Simulation summary

r2SCAN+rVV10 gives the (110) ordered Mg₀.₈Cd₀.₂Ag surface [P4/mmm] (slab thickness = 9.5 Å) a work function of 4.26 eV. DFT-r2SCAN predicts that Al incorporated on the Ni sublattice in Ni₃ZnO₄ [R3̄m] (site fraction 1/12) (remark: doubtful: it includes the strain energy of another functional's geometry) has a substitution energy of -2.79 eV. DFT-PBE predicts that the (010) BiZn surface [Pbca] (slab thickness = 4.1 Å) has an IP of 4.27 eV. DFT-PBEsol gives Ga₃PN₂ [P1̄] a maximum zone-centre vibrational frequency of the computational cell of 748.9 1/cm and a ΔH_mix relative to GaP (R3̄m) and GaN (R3̄m) of -1.341 meV/atom.